{"formula": "C at the Σ13(510)[001] symmetric tilt GB in bcc Mo", "case": "interstitial impurity, 1.32 impurity atoms per nm²", "xc": "PBEsol + Landauer transport", "remark": "the same calculation in r2SCAN missed its lab check on pure metals' clean boundaries; may not be converged", "specific resistance added to the clean boundary's [fΩ m²]": 0.006, "specific resistance [fΩ m²]": 0.566, "mean electron reflection probability [%]": 41.9, "Landauer conductance per area [×10¹⁵ S/m²]": 0.7394}
{"formula": "Sn-substituted Σ5 (310)[001] STGB (Ru site) of CsCl-type RuAl", "case": "solute coverage 1.18 atoms/nm²", "xc": "r2SCAN + Landauer transport", "remark": "this method missed its lab check on pure metals' clean boundaries; may not be converged", "specific resistance added to the clean boundary's [fΩ m²]": 0, "specific resistance [fΩ m²]": 2.40, "mean electron reflection probability [%]": 75.8, "Landauer conductance per area [×10¹⁵ S/m²]": 0.3163}
{"formula": "N-containing symmetric tilt CSL boundary Σ13 (320)[001] in fcc-Cu", "case": "interstitial impurity, 1.45 impurity atoms per nm²", "xc": "r2SCAN + Landauer transport", "remark": "this method missed its lab check on pure metals' clean boundaries; may not be converged", "specific resistance added to the clean boundary's [fΩ m²]": 0.234, "specific resistance [fΩ m²]": 0.352, "mean electron reflection probability [%]": 29.1, "Landauer conductance per area [×10¹⁵ S/m²]": 0.8264}
{"formula": "interstitial nitrogen impurity at a Σ5 [001](210) symmetric tilt boundary in NiAl (CsCl structure)", "case": "solute coverage 5.45 atoms/nm²", "xc": "PBEsol + Landauer transport", "remark": "the same calculation in r2SCAN missed its lab check on pure metals' clean boundaries; the solute changed the boundary's structure; may not be converged", "specific resistance added to the clean boundary's [fΩ m²]": 0.921, "specific resistance [fΩ m²]": 1.70, "mean electron reflection probability [%]": 63.5, "Landauer conductance per area [×10¹⁵ S/m²]": 0.3729}
{"formula": "Zn at the Σ11 (113)[1-10] symmetric tilt grain boundary in fcc Ir", "case": "substituting for Ir, 1.17 solute atoms per nm²", "xc": "LAK + Landauer transport", "remark": "the same calculation in r2SCAN missed its lab check on pure metals' clean boundaries; may not be converged", "specific resistance added to the clean boundary's [fΩ m²]": 0.076, "specific resistance [fΩ m²]": 0.375, "mean electron reflection probability [%]": 42.9, "Landauer conductance per area [×10¹⁵ S/m²]": 1.145}
{"formula": "interstitial O at the asymmetric 22° grain boundary (10 -9 -1 7)/(5 -11 6 7) in hcp Ru", "case": "site ranked 11 of 136 from the most stable by a learned potential, 0.84 solute atoms per nm²", "xc": "r2SCAN + Landauer transport", "remark": "this method missed its lab check on pure metals' clean boundaries; the solute changed the boundary's structure", "specific resistance added to the clean boundary's [fΩ m²]": 0.009, "specific resistance [fΩ m²]": 0.671, "mean electron reflection probability (incident from the (10 -9 -1 7) grain) [%]": 51.0, "mean electron reflection probability (incident from the (5 -11 6 7) grain) [%]": 52.2, "Landauer conductance per area [×10¹⁵ S/m²]": 0.7689}
{"formula": "Ni segregated to the Σ11 (113)[1-10] symmetric tilt GB in face-centred cubic Rh", "case": "replacing Rh, 1.19 solute atoms per nm²", "xc": "LDA + Landauer transport", "remark": "the same calculation in r2SCAN missed its lab check on pure metals' clean boundaries; what a magnetic solute adds depends strongly on the functional; the functionals differ on the solute's moment; may not be converged; its magnetic state is unsure", "specific resistance added to the clean boundary's [fΩ m²]": 0.016, "specific resistance [fΩ m²]": 0.216, "mean electron reflection probability [%]": 33.7, "Landauer conductance per area [×10¹⁵ S/m²]": 1.558}